Calculated properties

Q: What does r²SCAN give for SrNiIn (Pnma) (constrained to the SrPtIn lattice)?
A: The average distance from each atom to its closest neighbor is 2.868 Å and the average distance from the Ni site to its 9 nearest neighbors is 3.061 Å.

Q: What does r²SCAN give for Mg5ZrTa3 (C2)?
A: The lattice parameter along the a axis is 10.81 Å, the unit-cell edge length b is 10.20 Å, the c-axis lattice parameter is 3.556 Å, the theoretical density is 6.774 g/cm³ and the average distance from each atom to its closest neighbor is 2.861 Å.

Task: estimate the PBEsol result for TiCoPtAl (P4222).
Answer: volume per atom 13.5 Å³/atom

Task: estimate the MACE-MPA-0 (machine-learned potential) result for MgPbZn2Se4 (I-42m).
Answer: volume per atom 28.3 Å³/atom

Q: What does rev-vdW-DF2 give for AsCl5 (P63/mmc) (constrained to the SbCl5 lattice)?
A: The calculated min. direct gap is 0.942 eV.

Q: What does PET-OMAD-S (machine-learned potential) give for Hf5SnN8 (F-43m) (remark: without LO-TO splitting)?
A: The maximum zone-center phonon frequency (no LO-TO splitting) is 790 cm-1.

Task: estimate the PET-OMat-S (machine-learned potential) result for SnTe2 (Pa-3).
Answer: volume per atom 37.0 Å³/atom

Q: What does r²SCAN give for Au6Ag5 (Immm)?
A: The D(E) averaged from about 0.4 eV below to about 0.4 eV above EF is 0.232 states/eV per atom.